* triclinic BiIn3Sb2Te9 in P1, neutral point defect V_Te (site 3 of 9), vs. pure elements, 30 atoms/cell: MACE-MPA-0 (machine-learned potential) (remark: doubtful: it includes the strain energy of another functional's geometry) ΔEf 0.83 eV
* cubic SrPd4Ag in F-43m, point defect Zr_Sr, 1 out of 4: r2SCAN+SOC DOS within ~0.4 eV of EF 0.617 states/eV per atom
* monoclinic OsRuP4 (1 1 0) surface in P2/m, 7.5 Å thin film: BLYP (remark: doubtful: it includes the strain energy of another functional's geometry) surface energy 1.03 J/m2
* orthorhombic Ba2SrPd in Immm: PBEsol (remark: without LO-TO splitting) highest optical phonon frequency at Γ 133 1/cm
* tetragonal Ta4FeCo (1 0 0) surface in I422, 12.1 Å thin film: HSE06 (remark: doubtful: it includes the strain energy of another functional's geometry) surface energy 3.12 J/m2
* tetragonal BaGa4 (1 0 0) surface in I4/mmm, 11.3 Å thin film: r2SCAN+SOC (remark: doubtful) DOS within ~0.2 eV of EF 0.467 states/eV per atom
* triclinic Ga6Al2N5As3 in P1, neutral point defect V_Al (next to 2 N), vs. pure elements, 32 atoms/cell: SOGGA (remark: doubtful: it includes the strain energy of another functional's geometry) ΔEf 1.93 eV
* trigonal Cd5ZnSe6 (10-10) surface in P31m, 6.4 Å thin film: r2SCAN EA 3.87 eV
* triclinic Y25Sb5Se18Cl2 in P1, intermediate pair: HSE06 DOS within ~0.4 eV of EF 0.428 states/eV per atom
* monoclinic Nb8W2Mo (0 0 1) surface in C2/m, 12.2 Å thin film: MACE-MPA-0 (machine-learned potential) surface energy 2.77 J/m2
* monoclinic MnAu2Ag6 (0 0 1) surface in C2/m, 18.1 Å thin film: PBEsol (remark: doubtful) DOS within ~0.2 eV of EF 0.352 states/eV per atom
* tetragonal Ti2NbZn in P4/mmm, neutral point defect V_Ti, vs. pure elements, 32 atoms/cell: r2SCAN ΔEf 2.37 eV
* rhombohedral ScCu4P2 (11-20) surface in R-3m, 7.8 Å thin film: r2SCAN+rVV10 work function φ 4.27 eV
* α-HgS, point defect Si_Hg, 1 out of 12: LAK (remark: doubtful: it includes the strain energy of another functional's geometry) substitution energy 1.74 eV
* monoclinic CoPd4Pt4 in Cm: PBEsol DOS within ~0.4 eV of EF 1.349 states/eV per atom, electron spin polarization in an energy window around EF -29.26 %, maximum spin magnetic moment on a single atom 2.121 μB
* Ni4Zn, (110) film, about 12 Å thick ({210} on the underlying cubic axes), with Cu for the outermost Ni: HISS DOS within ~0.2 eV of EF 0.207 states/eV per atom, electron spin polarization in an energy window around EF 0.37 %, maximum spin magnetic moment on a single atom 0.971 μB